Calculated properties

HF-treated amorphous HfO2 with 5.0 HF/nm² adsorbed on a surface that started with 6.7 OH/nm², 1.20 nm² cell | r2SCAN+rVV10 (remark: a rebuilt layer, which a real surface needn't reach; one patch of a glass that a learned potential made) | ΔV_vac relative to the unmodified surface, referenced to the bulk-like potential in the slab interior 0.60 eV
AlN(10-10), with one F on each top Al and one H on each top N, after replacing 2.2 N per nm² by 3 F each, 0.93 nm² cell | rev-vdW-DF2//r2SCAN+rVV10 (remark: a rebuilt layer, which a real surface needn't reach) | ΔV_vac relative to the unmodified surface, referenced to the bulk-like potential in the slab interior -0.08 eV
OH/NH-terminated β-Si3N4(0001) (6.0/6.0 per nm²) after swapping 6.0 OH per nm² for F, 1.50 nm² cell | rev-vdW-DF2//r2SCAN+rVV10 (remark: the starting surface has a lower form) | ΔV_vac relative to the unmodified surface, referenced to the bulk-like potential in the slab interior -0.34 eV